When Mg2ZrFeRh4 intermetallic (P4/mmm) is calculated with r²SCAN, the site moments (Zr) is -0.12 μB, the site moments (Fe) is 3.48 μB and the site moments (Rh) is 0.35 μB.
When CsReCl6 (cesium rhenium chloride) (C2/c) is calculated with r²SCAN+rVV10, the site moments (Re) is 1.24 μB.